Simulation summary

reaction Ru(acac)3* → Ru(acac)2* + acac* on Al-terminated RuAl(100) precovered with 11.2 H per nm², 1.61 nm² cell, acac: acetylacetonate | optB88-vdW//rev-vdW-DF2 (remark: the same calculation in rev-vdW-DF2 missed its lab check on clean surfaces' barriers) | forward activation barrier from the adsorbed reactant: 0.67 eV
the reaction SiHCl3* → SiHCl2* + Cl* on Si-terminated MnP-type RhSi(011) (axes b < a < c) precovered with 3.8 CH2CHCH2 per nm², 1.58 nm² cell | rev-vdW-DF2 (remark: this method missed its lab check on clean surfaces' barriers; the layer has a lower arrangement that the search missed; the layer rearranges into a higher form than its reference, and a lower one may exist; the saddle is mainly another motion than the bond's breaking; further bonds break past the saddle) | forward activation barrier from the adsorbed reactant: 0.61 eV
reaction Pt(CH3)2(cod)* → Pt(CH3)(cod)* + CH3* on Pt(111), cod: 1,5-cyclooctadiene | RPBE//rev-vdW-DF2 (remark: it probably has a faster way to split; the reactant is unbound in this method, so this means little) | forward activation barrier from the adsorbed reactant: 0.66 eV
the reaction CH3CHC* → CH2CHC* + H* on Si-terminated Mo5Si3(110) | RPBE//rev-vdW-DF2 | forward activation barrier from the adsorbed reactant: 1.16 eV
SiH₄* dissociation to SiH₃* + H* on the Ti₅Si₃(0001) surface exposing both Si and Ti | optB88-vdW//rev-vdW-DF2 (remark: the same calculation in rev-vdW-DF2 missed its lab check; the program warned about an electronic state; it probably has a faster way to split) | forward activation barrier from the adsorbed reactant: 0.43 eV | transition-state energy referenced to the vapor-phase reactant: -1.84 eV
the reaction SiH4* → SiH3* + H* on Si-terminated tetragonal MoSi2(112) precovered with 4.8 Cl per nm², 1.24 nm² cell | rev-vdW-DF2 (remark: this method missed its lab check on clean surfaces' barriers; the saddle has no imaginary mode on a rigid slab) | forward activation barrier from the adsorbed reactant: 0.23 eV | transition-state destabilization relative to the clean surface, both energies referenced to the gas (positive = less stable): -0.22 eV
the reaction (Cp)* → cyclo[CCHCHCHCH]* + H* on Sc/Si-terminated ScSi(010) (axes c < a < b) | RPBE//rev-vdW-DF2 | forward activation barrier from the adsorbed reactant: 1.72 eV
the reaction Ir(CH2CHCH2)3* → Ir(CH2CHCH2)2(CH2CCH2)* + H* on Ir(111) precovered with 7.4 O per nm², 1.61 nm² cell | r2SCAN+rVV10//rev-vdW-DF2 (remark: the same calculation in rev-vdW-DF2 missed its lab check on clean surfaces' barriers; the barrier may be far too high, as the path may not begin at the reactant's lowest pose) | forward activation barrier from the adsorbed reactant: 0.67 eV
cleavage of SiHCl₃* into SiHCl₂* + Cl* on a tetragonal WSi₂(112) slab terminated by Si and pre-covered by 4.0 N(CH₃)₂ per nm², 1.24 nm² surface supercell | optB88-vdW//rev-vdW-DF2 (remark: the same calculation in rev-vdW-DF2 missed its lab check on clean surfaces' barriers; the barrier may be too low, as DFT didn't follow the whole path) | forward activation barrier from the adsorbed reactant: 0.99 eV | reverse activation energy relative to the separately adsorbed products: 1.70 eV | transition-state energy referenced to the vapor-phase reactant: 0.47 eV
reaction Ni(CH2CHCH2)(Cp)* → Ni(CH2CHCH2)* + (Cp)* on Ni-terminated δ-Ni2Si(100) (axes b < a < c) precovered with 1.9 CH2CHCH2 per nm², 1.05 nm² surface supercell | optB88-vdW//rev-vdW-DF2 (remark: the same calculation in rev-vdW-DF2 missed its lab check on clean surfaces' barriers; the layer rearranges into a higher form than its reference, and a lower one may exist; an adsorbate's ring lies on the surface, and has nearly left its metal) | forward activation barrier from the adsorbed reactant: 0.18 eV
the reaction RuOF4* → RuF4* + O* on Ru(0001) precovered with 23.6 B per nm², 1.02 nm² cell | RPBE//rev-vdW-DF2 (remark: it may split as it lands; the layer has a lower arrangement that the search missed; the surface itself rearranges; the layer rearranges into a higher form than its reference, and a lower one may exist; the search may have missed a lower arrangement of the layer; further bonds break past the saddle) | forward activation barrier from the adsorbed reactant: 0.12 eV
reaction Ni(CH2CHCH2)(Cp)* → Ni(Cp)* + CH2CHCH2* on Si-terminated NiSi2(111) precovered with 5.2 H per nm², 1.15 nm² surface supercell | optB88-vdW//rev-vdW-DF2 (remark: the same calculation in rev-vdW-DF2 missed its lab check on clean surfaces' barriers; the layer rearranges into a higher form than its reference, and a lower one may exist; DFT didn't follow the whole path) | forward activation barrier from the adsorbed reactant: 0.48 eV | transition-state energy referenced to the vapor-phase reactant: -1.18 eV | transition-state destabilization relative to the clean surface, both energies referenced to the gas (positive = less stable): 0.41 eV
reaction TiCpCl3* → TiCl3* + (Cp)* on Al-terminated Al3Ti(110) precovered with 17.1 Al per nm², 1.4 nm² surface supercell | optB88-vdW//rev-vdW-DF2 (remark: the same calculation in rev-vdW-DF2 missed its lab check on clean surfaces' barriers; the barrier may be too high, as the path starts above the reactants' lowest state; DFT didn't follow the whole path) | forward activation barrier from the adsorbed reactant: 1.32 eV | transition-state energy referenced to the vapor-phase reactant: 0.41 eV
decomposition of SiH₃N(CH₃)₂* to N(CH₃)₂* + SiH₃* on CH₂CHCH₂-covered Co/Si-terminated CoSi(100) at 3.4 CH₂CHCH₂/nm², 1.17 nm² surface supercell | r2SCAN+rVV10//rev-vdW-DF2 (remark: the same calculation in rev-vdW-DF2 missed its lab check on clean surfaces' barriers; an adsorbed state may be short-lived; it may split as it lands; the layer rearranges into a higher form than its reference, and a lower one may exist; only an estimate, as no saddle converged; the slab's lower magnetic state isn't used) | forward activation barrier from the adsorbed reactant: 1.53 eV
reaction Al(N(CH3)2)I* → Al(N(CH3)2)* + I* on Al/Cu-terminated θ-CuAl2(101) | RPBE//rev-vdW-DF2 (remark: the surface itself rearranges) | forward activation barrier from the adsorbed reactant: 0.33 eV
Ta–Br bond cleavage in TaBr* on Al-terminated Al₃Ta(110) precovered to 9.3 C per nm², 1.4 nm² surface supercell | r2SCAN+rVV10//rev-vdW-DF2 (remark: the same calculation in rev-vdW-DF2 missed its lab check on clean surfaces' barriers; the surface itself rearranges; an adsorbed state may be short-lived; the layer has a lower arrangement that the search missed; the search may have missed a lower arrangement of the layer; may include a further rebuilding of the surface) | forward activation barrier from the adsorbed reactant: 1.52 eV
formation of Al(N(CH₃)₂)* and F* from Al(N(CH₃)₂)F* on the Al-terminated (100) facet of NiAl | r2SCAN+rVV10//rev-vdW-DF2 (remark: the same calculation in rev-vdW-DF2 missed its lab check) | forward activation barrier from the adsorbed reactant: 0.61 eV
AlH₃Br* → AlH₃* + Br* on the Al-terminated D0₂₃ ZrAl₃(110) surface | optB88-vdW//rev-vdW-DF2 (remark: the same calculation in rev-vdW-DF2 missed its lab check) | forward activation barrier from the adsorbed reactant: 0.10 eV
splitting of AlH₃(N(CH₃)₃)* into AlH₃* and N(CH₃)₃* on the Mo(110) surface precovered with 5.3 Br per nm², 1.12 nm² surface supercell | optB88-vdW//rev-vdW-DF2 (remark: the same calculation in rev-vdW-DF2 missed its lab check on clean surfaces' barriers; the layer rearranges into a higher form than its reference, and a lower one may exist; it may split as it lands; only an estimate, as no saddle converged) | forward activation barrier from the adsorbed reactant: 1.78 eV
Ti(CH₃)Cl₃* → TiCl₃* + CH₃* step on Si-terminated C54 TiSi₂(111) at a pre-coverage of 8.8 Si nm⁻², 1.36 nm² surface supercell | r2SCAN+rVV10//rev-vdW-DF2 (remark: the same calculation in rev-vdW-DF2 missed its lab check on clean surfaces' barriers) | forward activation barrier from the adsorbed reactant: 0.24 eV | transition-state energy referenced to the vapor-phase reactant: -0.25 eV | transition-state destabilization relative to the clean surface, both energies referenced to the gas (positive = less stable): 0.68 eV
conversion of cyclo[C(CH₃)(SiCl₂)CHCHCHCH]* to cyclo[C(CH₃)(SiCl)CHCHCHCH]* plus Cl* on the (210)-oriented, Si-terminated HfSi slab (axes b < c < a) | optB88-vdW//rev-vdW-DF2 (remark: the same calculation in rev-vdW-DF2 missed its lab check; the top lies below the separated reactants or products) | forward activation barrier from the adsorbed reactant: -0.08 eV
cyclo[CH(CH₂CH₃)CH₂CH₂CH₂CH₂]* -> cyclo[C(CH₂CH₃)CH₂CH₂CH₂CH₂]* + H* on Al-terminated Ni₂Al₃(101̄1) | RPBE//rev-vdW-DF2 (remark: the reactant is unbound in this method, so this means little) | forward activation barrier from the adsorbed reactant: 1.89 eV
AlH(CH₃)₂* → AlH(CH₃)* + CH₃* on F-precovered (11.9 nm⁻²) Al/Rh-terminated RhAl(110), 1.01 nm² surface supercell | rev-vdW-DF2 (remark: this method missed its lab check on clean surfaces' barriers; the surface itself rearranges; an adsorbed state may be short-lived; it may split as it lands; the layer has a lower arrangement that the search missed; may include a further rebuilding of the surface) | forward activation barrier from the adsorbed reactant: 0.22 eV
H₂_ads → 2 H_ads on Rh(211) (preadsorbed Cp, 2.2 nm⁻²), 1.78 nm² surface supercell | r2SCAN+rVV10//rev-vdW-DF2 (remark: the same calculation in rev-vdW-DF2 missed its lab check on clean surfaces' barriers; the layer rearranges into a higher form than its reference, and a lower one may exist; it may split as it lands; the slab's lower magnetic state isn't used) | forward activation barrier from the adsorbed reactant: 0.02 eV